Computed values

According to r²SCAN with HSE06 band edges, Sr-site La in rhombohedral Sr6YAl(BO3)6 (No. 148) (remark: further charges may be stable) has a transition level above valence band (+1/-1) of 5.66 eV, a transition level below conduction band (+1/-1) of 1.16 eV, a transition level above valence band (-1/-3) of 6.33 eV and a transition level below conduction band (-1/-3) of 0.49 eV.

According to r2SCAN, a (10-11) slab of hexagonal TiTaGaC (titanium tantalum gallium carbide) (No. 186) (terminated by Ga over Ta and C) has a work function of 4.2 eV.